First-principles data

1. amorphous InGaZnO_x (In/Ga/Zn molar ratio 5/1/6), O atom (bonded to 1 Ga and 2 Zn; 3.04 Å from the defect) at interstitial H (charge +1; as a hydroxyl; nearest metals In at 2.6 Å, Zn at 2.7 Å, In at 2.8 Å, In at 2.8 Å and Ga at 2.9 Å): r2SCAN (remark: such values missed their lab check; a learned potential made the glass) nuclear quadrupole coupling constant C_Q of ¹⁷O 3.28 MHz, asymmetry parameter η of the electric field gradient tensor 0.09